Simulation summary

Q: What does optB86b-vdW on r2SCAN geometries give for dissolved La in OsAl (space group Pm-3m) (rich limits set by the pure elements or spontaneous vacancies, ignoring other compounds) (remark: the same calculation in r2SCAN missed its lab check; this route is in doubt)?
A: The equilibrium activation energy of diffusion by Os vacancies, from its most stable site (Os-rich) is 3.81 eV, the equilibrium activation energy of diffusion by Al vacancies, from its most stable site (Os-rich) is 5.56 eV, the equilibrium activation energy of diffusion by Os vacancies, from its most stable site (Al-rich) is 3.08 eV and the equilibrium activation energy of diffusion by Al vacancies, from its most stable site (Al-rich) is 7.77 eV.